First-principles data

compound & space group & theory & result \\
\hline
Au2O3 & Fdd2 & r2SCAN & mean Au Bader volume 16.6 Å^3; mean O Bader volume 11.0 Å^3 \\
Zn2Ni3P & #166 & r2SCAN & mean Ni Bader volume 11.3 Å^3; mean Zn Bader volume 11.7 Å^3; mean P Bader volume 13.6 Å^3 \\